[DFT (PBEsol)] ordered PbS0.6Te0.4 (010) surface [R-3m, #166], 4.3 Å thick: surface energy = 0.25 J/m²